Calculated properties

Sr2TeCl2 in P-3m1 by PET-OMat-S (machine-learned potential) → lowest q = 0 optical phonon frequency ν_opt (minus sign if imaginary) 75.57 cm⁻¹, direction-averaged lattice contribution to the thermal conductivity at 300 K 1.780 W/mK, in-plane (⊥ c) lattice thermal conductivity at 300 K 1.793 W/mK, lattice thermal conductivity in the c direction at 300 K 1.756 W/mK, Tr(κ_L)/3 at 300 K with zero isotopic mass variance 1.789 W/mK
Si5C3 in I-42m, +3% uniaxial strain along [001] by MS-PBEl → computed E_gap 0.44 eV